Simulation summary

| Crystal | System | Method | Remark | Log10 of the forward rate constant in s⁻¹ (200 °C) | Log10 of the forward rate constant in s⁻¹ (300 °C) | Log10 of the forward rate constant in s⁻¹ (400 °C) |
|---|---|---|---|---|---|---|
| reaction Rh(cod)(Cp)* → Rh(cod)* + (Cp)* on Rh(211) precovered with 7.3 CO per nm² | 1.78 nm² cell, cod: 1,5-cyclooctadiene | harmonic transition-state theory on RPBE//rev-vdW-DF2 | an adsorbate's ring lies on the surface, and has nearly left its metal; may be too fast, as any rise to the separated fragments isn't counted; the reactant is unbound in this method, so this means little | 6.6 | 7.6 | 8.3 |